| Compound | Space group | Case | Theory | N magnetic moment [μB] |
|---|---|---|---|---|
| Co | Fm3̄m | N_i–N_i defect pair, supercell of 108 sites, pair distance 3.66 Å, 1 shared host neighbour, each N with 6 neighbouring Co | DFT-r2SCAN | 0.00 |